First-principles data

Compound & Symmetry & Method & Result \\
\hline
Sr$_2$SnC$_3$ & P2$_1$/m & r²SCAN+rVV10 & atomic volume 22.7 Å^3/atom \\
BaLaGaReO6 & P-43m & HSE06 & site magnetic moment (max.) 1.34 μ_B; magnetic polarization J 0.14 T \\